{"compound": "BiSbCl6", "space_group": "P1", "system": "121Sb Mössbauer spectrum", "method": "r2SCAN+rVV10", "Sb IS vs. InSb [mm/s]": -7.08, "antimony nuclear quadrupole coupling e²Qq [mm/s]": 9.37, "electric field gradient V_zz at Sb [×10²¹ V/m²]": -21.4, "electric field gradient asymmetry η at the antimony nucleus": 0.35}
{"compound": "SrMg5Pt2", "space_group": "Immm", "method": "DFT-r2SCAN", "stiffness matrix element C44 [GPa]": 16.4, "stiffness matrix element C55 [GPa]": 27.1, "stiffness matrix element C66 [GPa]": 36.3}
{"compound": "Li6NpO6", "space_group": "R-3m", "method": "r2SCAN+U", "volume [Å3/atom]": 11.3}
{"compound": "LaPO4", "space_group": "I4_1/amd", "method": "DFT-r2SCAN", "stiffness matrix element C11 [GPa]": 214, "stiffness matrix element C12 [GPa]": 27.0, "stiffness matrix element C13 [GPa]": 92.0, "stiffness matrix element C33 [GPa]": 320, "stiffness matrix element C44 [GPa]": 47.5, "stiffness matrix element C66 [GPa]": 4.1}
{"compound": "FeAsO4", "space_group": "P3_121", "method": "r2SCAN+U", "effective hole mass parallel to the ab plane [m_0]": 4.3}
{"compound": "Sr3Ga2As4", "space_group": "C2/m", "method": "r2SCAN+rVV10", "remark": "elastically unstable", "theoretical density [g/cm3]": 4.92, "expt.": "Sr3Ga2As4 (C2/c): density 4.847 g/cm³ (single crystal, 200 K, calculated from X-ray cell)"}
{"compound": "Sc2ZrAl6", "space_group": "P6/mmm", "method": "DFT-r2SCAN", "volume [Å3/atom]": 18.1}
{"compound": "C20H14O4", "space_group": "P-1", "method": "r2SCAN+rVV10", "energy above the ground-state hull [meV per atom]": 202, "cohesive energy (E_coh) [eV per atom]": 5.40, "theoretical density [g/cm3]": 1.52}
{"compound": "Ra3Am2O5Te", "space_group": "Pmmm", "method": "DFT-r2SCAN", "energy above the ground-state hull [meV per atom]": 4, "cohesive energy (E_coh) [eV per atom]": 5.08, "theoretical density [g/cm3]": 8.86, "formation energy E_f calculated with spin–orbit coupling (SOC) [eV per atom]": -2.810}
{"compound": "BaEuMgTe3", "space_group": "Cmcm", "method": "r2SCAN+rVV10", "m(Eu) [Bohr magnetons]": 6.89}
{"compound": "La2Sc2Ge2O", "space_group": "I4/mmm", "method": "DFT-r2SCAN", "wavelength of the reflectance dip [nm]": 400, "reflectance at the dip [%]": 38}
{"compound": "MgZr2Co2", "space_group": "P4/mbm", "method": "DFT-r2SCAN", "ρ × λ (worst axis) [×10⁻¹⁶ Ω m²]": 21.0}